First-principles data

Task: estimate the PBE0-D3(BJ) on r2SCAN+rVV10 geometries result for the reaction Si-O + CH3OH → Si-OCH3 + H-O of one molecule with one Si-O bond in organosilicate glass (SiCOH) with two methyl groups to three Si (modelled as Si27C18O45H54) (mean over 3 typical bonds) (remark: barely checked against measurements; the glass is a bond-switching model; probably about 0.2 eV too low, to judge by coupled cluster on molecules).
Answer: barrier height ΔE‡ relative to the infinitely separated molecule and glass 1.40 eV and activation energy relative to the molecule's lowest-energy state next to the bond 1.85 eV

Task: estimate the DFT-r2SCAN result for an O atom (bonded to 2 Ga and 1 Zn; 3.95 Å from the defect) at interstitial H (charge -1; as H on metal; nearest metals Ga at 1.6 Å, Zn at 1.7 Å, Ga at 2.5 Å, Ga at 3.0 Å and In at 3.0 Å) in amorphous In-Ga-Zn-O (In:Ga:Zn = 2:3:1) (remark: not checked against measurements; a learned potential made the glass; usually not the lowest form at this charge; includes a lasting rearrangement of the glass; without the cell's charged background, about 0.2 eV higher per unit of positive charge; with the core hole its sign may differ).
Answer: initial-state ΔBE(O 1s) vs. the O mean in the defect-free film -0.23 eV and O 1s binding energy shift in the initial-state approximation, relative to the same atom without the defect -0.10 eV

Task: estimate the harmonic transition-state theory on optB88-vdW//rev-vdW-DF2 result for the reaction MoO2(NH)Cl* → MoO2NCl* + H* on Mo/N-terminated β-Mo2N(001) (remark: the same calculation in rev-vdW-DF2 missed its lab check on barriers; the program warned about an electronic state).
Answer: log10 of the forward rate constant in s⁻¹ at 200 °C -0.1, log10 of the forward rate constant in s⁻¹ at 300 °C 2.2 and log10 of the forward rate constant in s⁻¹ at 400 °C 3.9

Q: What does PBEsol on r2SCAN+rVV10 geometries give for Gd-doped, O-deficient anatase TiO2 (2 Gd_Ti + 1 V_O in 12 f.u.) (relaxed to zero stress, lowest-energy configuration sampled, SG P1, axes as in ideal anatase, a ≤ b) (remark: not checked against measurements; the anatase cell is partly reconstructed)?
A: The mean Ti Born charge Z* parallel to a is 5.59 e, the average Born effective charge of Ti along the b axis is 5.23 e, the site-averaged BEC of Ti along c is 5.59 e, the mean Gd Born charge Z* parallel to a is 4.15 e, the average Born effective charge of Gd along the b axis is 3.98 e and the site-averaged BEC of Gd along c is 4.22 e.

Task: estimate the r2SCAN+rVV10 result for the band of the Si-O stretch of OH bonded to Si (mixed with the motion of the slab's own bonds; bend of OH bonded to Si; 2 modes per cell) at the reacting site after the step O-H* + SiH2I2 → O-SiH2I* + HI on α-cristobalite SiO2(101) surface with 4.9 single silanol groups per nm² (1.6 nm² surface cell) (remark: the product may have lower forms).
Answer: mean length of the bonds involved in the stretch 1.626 Å, axial component of the bond's Cartesian interatomic force constant 26.9 eV/Å² and band composition (share of the assigned motion) 52 %

Q: What does B3LYP-D4/C-PCM give for the first transition state in the aqueous cleavage of the Ge-Si bond of Ge(SiH3)(OH)2-SiH3 (a cluster model of SiGe) by F⁻ with NH4⁺ (3 further explicit waters, etchant at 1 mol/L, its parts already together, associative path; at this point: Ge-F forms)?
A: The Ge-Si bond distance (bond to the leaving group) is 2.404 Å, the unsigned wavenumber of the imaginary mode is 51 cm⁻¹, the Ge-F distance (forming bond) is 2.884 Å and the attack angle relative to the bond to the leaving group is 83 °.

Task: estimate the r2SCAN + dilute-defect thermodynamics result for tetragonal Os2Al3 [I4/mmm] (0.2 atomic percent excess osmium) (remark: this method missed its lab check on diffusion in compounds; uses lower magnetic states in which it wasn't relaxed).
Answer: Q_eff (Al vacancy, ∥ c, 300 °C), formation plus migration 4.21 eV

Q: What does HSE06 (partly with r2SCAN force constants) + T-matrix and Boltzmann transport give for interstitial Au (Au_i) in 3C-SiC [F-43m] (+1 charge state, 1 × 10²⁰ defects per cm³, excluding phonon scattering by free carriers) (remark: the same calculation in r2SCAN missed its lab check on dopants that give free carriers; the defect's scattering is probably a little low; from a small supercell, whose images affect the defect strongly)?
A: The average inverse relaxation time for phonon-defect scattering at 2 THz is 74 ns⁻¹, the average inverse relaxation time for phonon-defect scattering at 3 THz is 570 ns⁻¹, the average inverse relaxation time for phonon-defect scattering at 4 THz is 96 ns⁻¹, the average inverse relaxation time for phonon-defect scattering at 6 THz is 49 ns⁻¹, the average inverse relaxation time for phonon-defect scattering at 8 THz is 150 ns⁻¹ and the average inverse relaxation time for phonon-defect scattering at 12 THz is 210 ns⁻¹.